DFT results

optB88-vdW//rev-vdW-DF2 gives the reaction chd* → cyclo[CH2CHCHCHCHCH]* + H* on Ru(0001) precovered with 11.8 H per nm² (1.02 nm² cell, chd: 1,3-cyclohexadiene) (remark: the same calculation in rev-vdW-DF2 missed its lab check on clean surfaces' barriers; any barrier to entering the layer is left out) an energy of the transition state relative to the gas-phase reactant of -1.24 eV.

optB88-vdW//rev-vdW-DF2 predicts that the reaction Ir(hfac)(CO)2* → Ir(CF3C(O)CC(CF3)O)(CO)2* + H* on Ir(211) precovered with 7.7 NH per nm² (1.82 nm² cell, hfac: hexafluoroacetylacetonate) (remark: the same calculation in rev-vdW-DF2 missed its lab check on clean surfaces' barriers; the barrier may be far too high, as the path may not begin at the reactant's lowest pose) has an energy of the transition state relative to the gas-phase reactant of -0.10 eV.

optB88-vdW//rev-vdW-DF2 predicts that HCl(ads) → Cl(ads) + H(ads) on Mo(321) with 7.2 Cl atoms per nm² preadsorbed (simulation cell of 1.11 nm² in the surface plane) (remark: the same calculation in rev-vdW-DF2 missed its lab check on clean surfaces' barriers; the saddle has no imaginary mode on a rigid slab; any barrier to entering the layer is left out; the saddle is mainly another motion than the bond's breaking) has an energy of the transition state relative to the gas-phase reactant of -0.27 eV.

optB88-vdW//rev-vdW-DF2 gives the surface reaction CH3CH2I_ads → C2H5_ads + I_ads on Rh(111) with 3.0 × 10¹⁴ cm⁻² of preadsorbed PF3 (simulation cell of 1.01 nm² in the surface plane) (remark: the same calculation in rev-vdW-DF2 missed its lab check on clean surfaces' barriers; any barrier to entering the layer is left out) an energy of the transition state relative to the gas-phase reactant of -0.86 eV.

r²SCAN+rVV10//rev-vdW-DF2 gives the splitting of Ni(CO)4* into Ni(CO)3* and CO* on the silicon-terminated (111) face of NiSi2 already carrying 5.2 adsorbed hydrogen atoms per square nanometer (simulation cell of 1.15 nm² in the surface plane) (remark: the same calculation in rev-vdW-DF2 missed its lab check on clean surfaces' barriers; any barrier to entering the layer is left out) an energy of the transition state relative to the gas-phase reactant of -0.16 eV.

r²SCAN+rVV10//rev-vdW-DF2 gives the reaction SiH3CH3* → SiH2CH3* + H* on Si-terminated PtSi(011) (axes b < a < c) precovered with 5.1 F per nm² (1.58 nm² cell) (remark: the same calculation in rev-vdW-DF2 missed its lab check on clean surfaces' barriers; any barrier to entering the layer is left out) an energy of the transition state relative to the gas-phase reactant of -0.09 eV.

RPBE//rev-vdW-DF2 predicts that Cl elimination from adsorbed Al(CH3)2Cl to adsorbed Al(CH3)2 on Al-terminated RuAl(100) already carrying 5.6 Cl/nm² (simulation cell of 1.07 nm² in the surface plane) (remark: the search may have missed a lower arrangement of the layer; any barrier to entering the layer is left out; only an estimate, as no saddle converged) has an energy of the transition state relative to the gas-phase reactant of 0.93 eV.

RPBE//rev-vdW-DF2 predicts that the elementary reaction SiH3Cl* → SiH3* + Cl* on Si-terminated WSi2(112) (tetragonal phase) at a preadsorbed Si coverage of 14.5 nm⁻² (simulation cell of 1.24 nm² in the surface plane) (remark: the search may have missed a lower arrangement of the layer) has an energy of the transition state relative to the gas-phase reactant of 0.59 eV and an energy of the transition state less that on the clean surface, both relative to the gas of 0.00 eV.